We ran r²SCAN+rVV10 on the reaction As-Se + H2 → As-H + H-Se of one molecule with one As-Se bond in amorphous As2Se3 (at one 2.42 Å bond picked as typical, with the attacked As bonded to 3 Se, and the leaving Se to 2 As at an angle of 91° to the bond, before the molecule comes) (remark: a learned potential made the glass) and found that its net Bader charge of the arsenic atom under attack is 0.52 e and its AIM charge on the departing selenium atom is -0.34 e.

We ran r²SCAN+rVV10 on the reaction Ga* + 3 HCl(g) + N2H4(g) → Ga vacancy holding 3 H + GaCl3(N2H4)(g) at a top Ga atom (originally bonded to 3 O) on bare beta-Ga2O3(010) (surface area of 1.37 nm² per cell) (remark: not checked against measurements; the surface is metastable, as it has a lower form) and found that its energy of the overall reaction per atom removed is -5.50 eV.

We ran HISS on a P dopant on a N site in 2H-AlN (M_tot = 1 μ_B at q = +1, M_tot = 0 μ_B at q = 0) (remark: such values missed their lab check) and found that its ΔE_rel at q = +1, initial geometry q = 0 is 0.80 eV, its HR factor, q = +1, starting at the q = 0 geometry is 16, its effective phonon energy ħΩ in charge state +1, along the +1/0 configuration coordinate is 43 meV, its ΔE_rel at q = 0, initial geometry q = +1 is 0.97 eV, its HR factor, q = 0, starting at the q = +1 geometry is 16 and its effective phonon energy ħΩ in charge state 0, along the +1/0 configuration coordinate is 56 meV.

When an O atom (bonded to 3 In and 2 Zn; to 2 In and 2 Zn without the defect; 2.80 Å from the defect) at an O vacancy with one H 3.7 Å away (charge +1; as H on metal; the missing O was bonded to 3 In and 1 Zn; the metals nearest to the vacant site are Zn at 1.6 Å, In at 2.1 Å, In at 2.6 Å, Zn at 3.0 Å and In at 3.0 Å) in In-Ga-Zn oxide (amorphous, 5:1:3 metal atomic ratio) is calculated with r²SCAN (remark: not checked against measurements; a learned potential made the glass; without the cell's charged background, about 0.2 eV higher per unit of positive charge; with the core hole its sign may differ), the O 1s binding energy shift in the initial-state approximation, relative to the O mean in the pristine film is 0.42 eV and the initial-state O 1s core-level binding energy shift relative to the same atom in the defect-free structure is 0.42 eV.

When a 4-atom Nb cluster on Ir(111) (lowest form found, unreacted with the surface) is calculated with RPBE (remark: the same calculation in r2SCAN+rVV10 missed its lab check), the energy released per atom when isolated adatoms aggregate into the cluster (positive if exothermic) is -0.35 eV, the E_detach (one atom to an isolated adatom) is -0.41 eV, the ΔE per atom relative to bulk metal is 0.16 eV, the E_bind per atom, free-atom reference (positive = stable) is 6.23 eV and the dissociation energy into adsorbed 2-atom and 2-atom clusters is -0.41 eV.

We ran transition-state theory on RPBE//r²SCAN+rVV10 on the etch step (*Ge)(*Si)GeCl2 + Cl(g) → (*Ge)GeCl3 + *Si• (Cl• breaking the Ge-Si back bond, from the Ge side; once the site has reacted with 1 Cl2) on Si0.5Ge0.5(100) 2×1 with a single Cl bonded to each dimer atom (at a site where one Ge atom starts bonded to Cl at 2.18, Cl at 2.27, Si at 2.44, Ge at 2.53 Å, 1.22 nm² cell) (remark: r2SCAN+rVV10 missed its lab check on barriers; includes the strain of a crowded layer; one random arrangement of the alloy; semilocal DFT tends to lower or remove radicals' barriers; the path was followed in a higher electronic state; the saddle may be that of another motion; without the halogen atom's spin-orbit coupling) and found that its log10 of the rate per vacant site in s⁻¹ for barrier crossing from the gas phase, 1 Torr and 25 °C is -2.6, its log10 of the rate per vacant site in s⁻¹ for barrier crossing from the gas phase, 1 Torr and 250 °C is 0.3 and its log10 of the rate per vacant site in s⁻¹ for barrier crossing from the gas phase, 1 Torr and 600 °C is 2.0.

When Sn on As's site in Al8SbAs7 (F-43m) (an ordered alloy, on the 24g site with 4 Al neighbours at a mean 2.47 Å) is calculated with DD-RSH-CAM (remark: this method missed its lab check), the ε(+/0) − E_v is 0.38 eV, the E_c − ε(+/0) is 1.41 eV, the ε(0/−) − E_v is 0.84 eV and the E_c − ε(0/−) is 0.94 eV.

We ran r²SCAN on cleavage fracture on (10-10) planes in LiNbO3 (R3c) (LiNbO3-type structure, a corrugated cut whose sides interlock by 0.24 Å, with O outermost on one side and Li and O on the other) (remark: on a k-mesh that may miss the band edges) and found that its theoretical band gap at a rigid opening of 0.15 Å is 3.82 eV, its theoretical band gap at a rigid opening of 0.3 Å is 3.33 eV, its theoretical band gap at a rigid opening of 0.45 Å is 2.81 eV, its theoretical band gap at a rigid opening of 0.55 Å is 2.48 eV, its theoretical band gap at a rigid opening of 0.6 Å is 2.32 eV and its theoretical band gap at a rigid opening of 0.8 Å is 1.75 eV.

We ran HSEsol on Al on Ge's site next to F on O's site in α-quartz GeO2 (P3121) (in its lowest form at each charge) (remark: not checked against measurements) and found that its ΔV_rel (q = +1, E_F = E_V) is 0.7 Å3 and its relaxation volume in charge state +1 with the Fermi level at the conduction band minimum is 7.8 Å3.

When a Zn atom (bonded to 4 O at 1.90 to 2.01 Å) in amorphous GaZnO_x (Ga/Zn = 1/1) (non-defective cell, melt-quench realization 3) is calculated with r²SCAN (remark: such values missed their lab check; a learned potential made the glass), the C_Q(⁶⁷Zn) is 18.3 MHz and the quadrupolar asymmetry is 0.28.

When Al(C2H5)F2 on Al-terminated Ni2Al3(10-11) is calculated with detailed balance with unit sticking on rev-vdW-DF2 (remark: this method missed its lab check on binding energies), the log10 k_des(200 °C) in s⁻¹ is -6.7, the log10 k_des(300 °C) in s⁻¹ is -2.4 and the log10 k_des(400 °C) in s⁻¹ is 0.5.

When the reaction of Si(SiH3)2F-SiH3 (a silicon cluster model) with H3O⁺ in water that hydrolyzes the Si–Si bond (etchant conc. 1 M, 3 added explicit waters, 2nd alternate to the lowest path located, associative type) is calculated with ωB97M-V/SMD//B3LYP-D4 (remark: this method missed its lab check; probably too high, as the hydronium must stay beside the bond), the free energy of activation ΔG_act (25 °C, max. rise from reactants or any prior minimum) is 169.2 kJ/mol.

When the aqueous cleavage of the Si-C bond of SiF3-CH=CH2 (a cluster model of a low-k film, as made or after a plasma) by HF2⁻ (3 further explicit waters, etchant at 1 mol/L, associative path) is calculated with LC-ωPBE-D3(BJ)/SMD//B3LYP-D4 (remark: this method missed its lab check; the change with temperature is unreliable), the log10 of the pseudo-first-order Eyring rate constant per bond in s⁻¹ at 80 °C and 1 mol/L etchant is -1.4.

When an extra W atom in amorphous GeSe (charge +6, Fermi level at mid-gap, mean over cells' lowest sites) is calculated with r²SCAN (remark: not checked against measurements; a learned potential made the glass), the solution energy relative to bulk W is 4.26 eV and the solution energy relative to a free tungsten atom is -3.67 eV.

We ran HSE on Mg on Hf's site next to Ta on Hf's site in monoclinic HfO2 (P21/c) (charge 0, spin 1/2, about C1 symmetry, nucleus: Hf with 7 O at 2.03 to 2.21 Å, 2.17 Å from the atom with the most spin) (remark: this charge is never the stable one) and found that its net spin within the atom's Voronoi cell is -0.012 electrons, its PAW-sphere s spin population of the atom is -0.001 electrons, its atomic p spin population ρ_p (PAW sphere) is -0.001 electrons and its d-orbital spin population in the atom's PAW sphere is -0.012 electrons.

We ran LAK on r²SCAN geometries on an O atom (neighbours Ga at 1.84 Å (which has 3 O), Ga at 1.87 Å (5 O), In at 2.18 Å (5 O); 3.15 Å from the defect) at an O vacancy holding one H (charge 0; as H on metal; the missing O was bonded to 1 In and 2 Ga; nearest metals Ga at 1.8 Å, In at 2.1 Å, Ga at 2.8 Å, In at 3.5 Å and Ga at 3.7 Å) in amorphous In-Ga oxide (In:Ga = 1:1) (remark: not checked against measurements; a learned potential made the glass; it may ionize in a larger cell; this form is never the stable one in HSE06) and found that its contact hyperfine parameter for O-17 is -59.6 MHz, its smallest-magnitude principal component of the oxygen-17 hyperfine interaction is -48.3 MHz, its ¹⁷O HFC tensor principal value of intermediate magnitude is -49.1 MHz and its principal value of A(¹⁷O) with the largest magnitude is -81.5 MHz.

When interstitial N in HfZrO4 (Pc) (net spin 1 μB at charge -2 and 0 μB at charge -3) is calculated with HISS (remark: one charge is never the lowest (negative U); the same atoms are lower as another defect; this method missed its lab check), the ε(2−/3−) − E_v is 3.40 eV and the E_c − ε(2−/3−) is 3.10 eV.

When an unsupported nanowire of diameter 1.07 nm with its axis along [001], made of IrSi (Pnma) (longitudinal transport at 300 K, one 40-atom Ir20Si20 unit per period) is calculated with PBEsol + non-self-consistent spin-orbit coupling on rescaled r²SCAN geometries (remark: not checked against measurements), the ballistic conductance for a Fermi level shift of -0.2 eV is 2.70 G₀, the ballistic conductance for a Fermi level shift of -0.1 eV is 3.18 G₀, the ballistic conductance for a Fermi level shift of +0.1 eV is 2.94 G₀ and the ballistic conductance for a Fermi level shift of +0.2 eV is 2.91 G₀.

We ran HISS on H interstitial (H_i) near the interface, o-Hf0.5Zr0.5O2(100) on a-SiO2 (1.8 Å into the amorphous SiO2 from interface 1, bonded to 1 O at charge +1, bonded to 1 Si at charge -1, Fermi level at the VBM of orthorhombic Hf0.5Zr0.5O2, against H2 molecules) (remark: one site in one model; the H stays a proton, with its electrons on the stack's own atoms; not checked against measurements) and found that its defect formation energy in charge state 0 is 1.70 eV.

When Al(C2H5)2(dmap) adsorbed on Al-terminated NiAl(100) (dmap: 1-dimethylamino-2-propoxide) is calculated with rev-vdW-DF2 (remark: this method missed its lab check), the energy of adsorption (negative = exothermic) is -2.31 eV and the formation energy relative to Al(s), CH4(g), H2O(g), NH3(g) and H2(g) is 3.48 eV.

When GaAs (F-43m) with Hf on 6.25% of the Ga sites (1.4×10²¹ cm⁻³) (periodic array of neutral dopants, at the undoped r2SCAN lattice, no spin-orbit coupling) is calculated with LAK on r²SCAN geometries (remark: not checked against measurements), the Ω_cell × rms electron–dopant matrix element M_kk′ for k and k′ 1.11 Å⁻¹ apart at 0.41 eV from the band edge is 68 eV Å³.

We ran harmonic transition-state theory on r²SCAN+rVV10//rev-vdW-DF2 on the reaction H2* → 2 H* on Al/Cu-terminated η2-CuAl(001) (axes b < c < a) (remark: the same calculation in rev-vdW-DF2 missed its lab check on barriers) and found that its log10 of the forward rate constant in s⁻¹ at 200 °C is 4.6, its log10 of the forward rate constant in s⁻¹ at 300 °C is 5.6, its log10 of the forward rate constant in s⁻¹ at 400 °C is 6.2, its log10 of the backward rate constant in site⁻¹ s⁻¹ at 300 °C and unit coverages is 5.0 and its log10 of the probability of reaction per surface impingement from the gas at 300 °C is -6.4.

We ran rev-vdW-DF2 on atomic Br adsorbed on Si-terminated tetragonal MoSi2(112) precovered with 6.5 Br per nm² (1.24 nm² cell) (remark: the surface itself rearranges; the layer has a lower arrangement that the search missed) and found that its adsorbate net charge from Bader charge analysis is -0.54 e, its adsorption-induced work function change is -0.11 eV and its highest harmonic vibrational frequency of the adsorbate is 173 1/cm.

When the reaction O-WF5* + Me2NNH2 → O-WF4(NHNMe2)* + HF (co-reactant's ligand exchange; following O-H* + WF6 → O-WF5* + HF; the grafted W is bonded to one O of the surface) on (101)-oriented alpha-cristobalite SiO2 with a silanol number of 4.9 OH/nm2 (all single silanols) (in-plane supercell area of 1.63 nm²) is calculated with r²SCAN+rVV10, the new W-N bond length in the product is 1.97 angstrom and the new H-O bond length in the product is 0.97 angstrom.

We ran r²SCAN on Si dangling bond with mixed Ge/O/Si backbonding near the interface of a HfO2/SiO2 stack on Si0.5Ge0.5(001) pseudomorphic to Si (0.7 Å into the Si0.5Ge0.5 from interface 1, the upper (001) face of Si0.5Ge0.5 against SiO2, total charge +1, reaction: Si-H + H on an anion → bare Si + H2) (remark: one path at one site in one model; only H's modes are counted, with one too many at the saddle; the same calculation in HSE06 missed its lab check) and found that its zero-point energy of the transition state minus that of the reactant state, with hydrogen is -0.098 eV, its zero-point correction to the forward migration or reaction barrier for ²H is -0.069 eV, its ΔE_ZPE,rev (H) is 0.063 eV, its zero-point shift of the backward barrier, ²H is 0.044 eV, its ΔE_ZPE (reaction, H) is -0.161 eV and its ZPE correction to the reaction energy (D) is -0.114 eV.

When a Si dangling bond (backed by three Si, a centre of the Pb family) with added H near the interface of SiO2 on (001)-oriented Si (structure model 2) (Si side of interface 2, d = 1.3 Å) is calculated with r²SCAN (remark: one site in one model; this method missed its lab check), the Si–H bond length in charge state 0 is 1.486 angstrom, the harmonic Si-H stretch wavenumber, charge state 0 is 2206 1/cm, the anharmonic ν(Si-H), q = 0 is 2141 1/cm, the harmonic Si–²H stretching frequency, charge state 0 is 1587 1/cm and the anharmonically corrected Si-D stretch wavenumber for charge state 0 is 1553 1/cm.

We ran r²SCAN+rVV10 on r²SCAN geometries on one Ti atom dissolved in the fluorosilicate dielectric (SiOF) with 7% F (net charge +3, Fermi energy at midgap, cell average over ground-state sites) (remark: not checked against measurements; the glass is a bond-switching model) and found that its solution energy relative to bulk Ti is 4.23 eV and its solution energy relative to a free titanium atom is -0.64 eV.

When the Bi-N pair (Bi_Ge–N_Ge) in diamond-cubic Ge (Fd-3m) (at the measured lattice, charge 0, C3v symmetry, local vibrational mode: the only one, 2-fold degenerate) is calculated with RPBE, the vibrational wavenumber in the harmonic approximation using a cell with 64 sites and a single k point is 540 1/cm.

We ran LDA on a bilayer of GaSe-type Ga2SeTe (Te-Ga-Ga-Se from the bottom) on SnSe2 sliding from AbC AccA to AbC BaaB stacking (sites lettered from the bottom, anions in capitals, strained to a common lattice) (remark: not checked against measurements) and found that its lattice parameter is 3.819 angstrom.

When the Si-Si pair (Si_Y–Si_Y) in cubic Y2O3 (charge +2, on the Y site with 6 O at 2.25 to 2.33 Å, atom: Si with 4 O at 1.66 to 1.69 Å, part of the defect) is calculated with PBEsol ΔSCF on r²SCAN geometries (remark: such values missed their lab check; the frozen core may make Si's shifts 10 to 20% too large), the ΔE_B(Si 2p) relative to Si_Y (q = +1) is 0.01 eV.

When polar orthorhombic (Pca21) Hf0.5Zr0.5O2 with La on 12.5% of the cation sites and compensating vacancies on 3.12% of the O sites (clamped to the polar phase's (001) plane at 0% biaxial strain, in its own lowest orientation, one quasi-random Hf14Zr14La4O62 cell) is calculated with r²SCAN+rVV10, the effective coordination number of lanthanum is 7.1, the average first-shell bond length of La is 2.427 angstrom, the effective coordination number of hafnium is 6.6, the average first-shell bond length of Hf is 2.131 angstrom, the effective coordination number of zirconium is 6.3 and the average first-shell bond length of Zr is 2.132 angstrom.

When Mn at an interstitial site in BN (F-43m) (in the lowest-lying minimum on its diffusion path) is calculated with r²SCAN (remark: a rival form or path lies close; not checked against measurements), the ΔV_rel (q = +2, E_F = E_V) is 15.2 Å3 and the relaxation volume in charge state +2 with the Fermi level at the conduction band minimum is 16.3 Å3.